Computed values

formula  case  functional  remark  result
amorphous 1:2:1 indium-gallium-zinc oxide  O atom (neighbours Ga at 1.82 Å (which has 4 O), Ga at 1.84 Å (5 O), Zn at 2.05 Å (5 O)), defect-free, quenched sample 3, 1 eV broadening, energy scale calibrated to ZnO's measured peak  r²SCAN with half a core hole  such values missed their lab check; a learned potential made the glass  oxygen K-edge XAS onset (0.25 Mb cross-section threshold) 532.58 eV; O K-edge XAS centroid (528–548 eV) 539.46 eV; O K-edge XAS peak position (1st of 4 peaks) 534.7 eV; E_peak (O K-edge XAS, 2nd of 4 peaks) 539.8 eV; position of the 3rd of 4 oxygen K-edge X-ray absorption peaks 543.1 eV; location of the 4th of 4 maxima in the O K-edge absorption cross-section 546.3 eV
low-density amorphous InGaZnO₄ (5.53 g/cm³)  O atom (neighbours Ga at 1.86 Å (which has 4 O), Zn at 1.94 Å (4 O), Zn at 2.06 Å (4 O), Zn at 2.09 Å (5 O); 2.32 Å from the defect) at an O vacancy (charge +2; the missing O was bonded to 1 In and 3 Zn; nearest metals Zn at 2.1 Å, In at 2.2 Å, Zn at 2.7 Å, Zn at 2.8 Å and Ga at 3.3 Å), 1 eV broadening, energy scale calibrated to ZnO's measured peak  LAK with a full core hole on r²SCAN geometries  such values missed their lab check; a learned potential made the glass  oxygen K-edge XAS onset (0.25 Mb cross-section threshold) 532.34 eV; O K-edge XAS centroid (528–548 eV) 538.74 eV; O K-edge XAS peak position (1st of 2 peaks) 534.6 eV; E_peak (O K-edge XAS, 2nd of 2 peaks) 542.6 eV
amorphous In-Ga-Zn oxide (In:Ga:Zn = 2:1:2)  O atom (neighbours Zn at 1.88 Å (which has 3 O), Zn at 1.94 Å (4 O), In at 2.03 Å (6 O); 3.02 Å from the defect) at an O vacancy (charge 0; the missing O was bonded to 1 In and 3 Zn; nearest metals Zn at 1.5 Å, Zn at 1.6 Å, In at 2.0 Å, Zn at 3.1 Å and Ga at 3.6 Å), 1 eV broadening, energy scale calibrated to ZnO's measured peak  r²SCAN with half a core hole  such values missed their lab check; a learned potential made the glass  oxygen K-edge XAS onset (0.25 Mb cross-section threshold) 531.41 eV; O K-edge XAS centroid (528–548 eV) 538.70 eV; O K-edge XAS peak position (1st of 5 peaks) 533.7 eV; E_peak (O K-edge XAS, 2nd of 5 peaks) 537.8 eV; position of the 3rd of 5 oxygen K-edge X-ray absorption peaks 539.3 eV; location of the 4th of 5 maxima in the O K-edge absorption cross-section 541.1 eV
amorphous In-Zn oxide (In:Zn = 1:1)  O atom (neighbours Zn at 2.02 Å (which has 4 O), In at 2.11 Å (6 O), In at 2.14 Å (6 O), In at 2.19 Å (6 O)), defect-free, quenched sample 3, 1 eV broadening, energy scale calibrated to ZnO's measured peak  r²SCAN with a full core hole  such values missed their lab check; a learned potential made the glass  oxygen K-edge XAS onset (0.25 Mb cross-section threshold) 531.66 eV; O K-edge XAS centroid (528–548 eV) 538.34 eV; X-ray energy at which the O K-edge absorption has its only peak 537.8 eV
amorphous 5:1:6 indium-gallium-zinc oxide  O atom (neighbours Zn at 1.93 Å (which has 4 O), Zn at 1.94 Å (5 O), Zn at 1.94 Å (4 O), Zn at 2.10 Å (5 O)), defect-free, quenched sample 1, 1 eV broadening, energy scale calibrated to ZnO's measured peak  r²SCAN with a full core hole  such values missed their lab check; a learned potential made the glass  oxygen K-edge XAS onset (0.25 Mb cross-section threshold) 532.46 eV; O K-edge XAS centroid (528–548 eV) 538.58 eV; O K-edge XAS peak position (1st of 2 peaks) 535.3 eV; E_peak (O K-edge XAS, 2nd of 2 peaks) 537.6 eV